r²SCAN-D4//ωB97X-D3(BJ) gives the gas-phase ion-pair formation e⁻ + TiF4(NCMe) → TiF4⁻ + MeCN⁺ + e⁻ (NCMe: acetonitrile) (remark: not checked against measurements) a minimum energy thermochemically required for the reaction at 0 K of 11.06 eV. r²SCAN-D4//ωB97X-D3(BJ) gives the electron-induced dipolar dissociation of gaseous Si(SiCl3)Cl into Cl⁻ and rearranged Si(SiCl3)⁺ (remark: not checked against measurements) a minimum energy thermochemically required for the reaction at 0 K of 8.03 eV. CCSD(T)//ωB97X-D3(BJ) gives the gas-phase reaction e + CF3CH2I → CH2ICF2 + F⁺ + 2e (parent molecule: 1,1,1-trifluoro-2-iodoethane) a minimum energy thermochemically required for the reaction at 0 K of 22.54 eV. PBE0-D3(BJ)//ωB97X-D3(BJ) gives the gas-phase reaction e + Mo(CO)2(PF3) → CO⁺ + Mo(CO)(PF3) + 2e (remark: not checked against measurements; a ground state's spin is unsure) a minimum energy thermochemically required for the reaction at 0 K of 16.78 eV.